DFT results

TiPbPBr, sheet by LDA (remark: doubtful) → WF 4.25 eV